First-principles data

r²SCAN+rVV10 predicts that a free-standing (0001) film of 6 cation layers cut from wurtzite (P63mc) AlN (2×2 cell, with 4 × (NH2⁻ added on the positive face and H⁺ added on the negative face) per 33 Å² cell) (remark: not checked against measurements; includes the effect of the field from its faces' net charge) has an excess stress per face along the cell's 6.20 Å edge (positive if tensile) of 0.29 N/m, an excess stress per face perpendicular to the cell's 6.20 Å edge (positive if tensile) of 0.63 N/m and a magnitude of the shear excess stress per face along the cell's 6.20 Å edge of 0.00 N/m.